Calculated properties

We ran r2SCAN on interstitial H in amorphous In-Sn-Zn-O with an In:Sn:Zn atomic ratio of 3:1:2 (145-atom supercell, sample 1) (remark: a learned potential made the glass; not checked against measurements) and found that its average site energy over all O sites, referenced to the lowest-energy configuration found, q = +1 is 0.81 eV and its root-mean-square deviation of the site energy from its mean over all O sites, q = +1 is 0.37 eV.
We ran r²SCAN+rVV10 on W(110) with adsorbed SiH2I2 and no other surface species or termination layer (0.88 intact molecules per nm²) (remark: at best metastable, as a reacted form is lower in r2SCAN+rVV10) and found that its shortest I_ads–W_surf bond distance is 2.98 Å, its shortest Si_ads–W_surf bond distance is 2.47 Å, its shortest H_ads–W_surf bond distance is 1.85 Å, its largest-magnitude change in Si-H bond length on adsorption (signed) is 0.219 Å and its largest-magnitude change in I-Si bond length on adsorption (signed) is 0.185 Å.
When N_O in amorphous In-Ga-Zn-O (In:Ga:Zn = 2:3:1) (per-site values, averaged) is calculated with HSE06 (relaxed in HSE06) (remark: a learned potential made the glass; not checked against measurements, and a related check on crystals missed; the sites that gave a value needn't be typical), the ΔE for filling V_O with ½N2 (q = 0 → -1, EF = E_CBM, negative if favorable) is 0.06 eV and the ΔE for filling V_O with ½N2 (q = +2 → -1, EF = E_CBM, negative if favorable) is -0.38 eV.
We ran RPBE//rev-vdW-DF2 on CO2 on N-terminated ε-TaN(10-11) (remark: the same calculation in rev-vdW-DF2 missed its lab check on binding energies) and found that its harmonic Gibbs free energy of adsorption at 10 Pa and 200 °C is -0.35 eV, its harmonic Gibbs free energy of adsorption at 10 Pa and 300 °C is -0.10 eV and its harmonic Gibbs free energy of adsorption at 10 Pa and 400 °C is 0.16 eV.
When the reaction Ru(C6H6)(chd)* → Ru(cyclo[CCHCHCHCHCH])(chd)* + H* on Ru(0001) precovered with 1.3 chd per nm² (1.59 nm² cell, chd: 1,3-cyclohexadiene) is calculated with harmonic transition-state theory on optB88-vdW//rev-vdW-DF2 (remark: the same calculation in rev-vdW-DF2 missed its lab check on clean surfaces' barriers; the search may have missed a lower arrangement of the layer; may be too fast, as any rise to the separated fragments isn't counted), the log₁₀ of the forward rate constant kf (s⁻¹) at 200 °C is 7.9, the log₁₀ of the forward rate constant kf (s⁻¹) at 300 °C is 8.8 and the log₁₀ of the forward rate constant kf (s⁻¹) at 400 °C is 9.5.
When substitutional S on Si sites at the Σ11 (113)[1-10] symmetric tilt grain boundary of fluorite-type NiSi2 (substitutional at a Si site 3.1 Å from the GB plane, one solute per 0.72 nm²) is calculated with r2SCAN (remark: not checked against measurements), the impurity segregation energy with respect to a substitutional lattice site in bulk NiSi2 (negative if bound) is -0.50 eV.
When an arsenic–zinc defect pair (As_Si–Zn_Si) in Si (charge +1, spin 1, about C3v symmetry, nucleus: Si with 4 Si at 2.35 to 2.36 Å, 5.95 Å from the atom with the most spin, mean of 3 alike) is calculated with r²SCAN on HSE06 geometries (remark: the ground state is unsure; probably depends on the cell's size; the isotropic part lacks core polarization), the Si-29 contact hyperfine constant is -4.23 MHz and the anisotropic ²⁹Si hyperfine constant b (A∥ = a + 2b) is -1.66 MHz.
When the 1:1 reaction of aqueous [WO3F(OH)]²⁻ with dissolved HF yielding [WO2F2(OH)2]²⁻ is calculated with r²SCAN-D4/SMD//B3LYP-D4 with no outer waters (remark: not checked against measurements, and ωB97M-V/SMD's mean absolute error on binding constants is 8.1 log units), the decimal logarithm of the equilibrium constant K at 25 °C is 8.9.